DFT results

We ran r2SCAN+rVV10 shifted to the HSE06 gap on SeF [P1] and found that its theoretical E_onset − Eg is 0.07 eV, its direct optical absorption onset E_onset at 10 μm⁻¹ is 2.91 eV, its coefficient of direct absorption for 589 nm light is 0.00 per μm and its maximum theoretical PV efficiency for a 0.5-micrometer-thick absorber (direct absorption only) is 11.7 %.
When Zr2NiPdSn2 [Pm, monoclinic] is calculated with r2SCAN shifted to the HSE06 gap, the theoretical E_onset − Eg is 0.72 eV, the direct optical absorption onset E_onset at 10 μm⁻¹ is 1.46 eV, the coefficient of direct absorption for 589 nm light is 44 per μm and the maximum theoretical PV efficiency for a 0.5-micrometer-thick absorber (direct absorption only) is 6.5 %.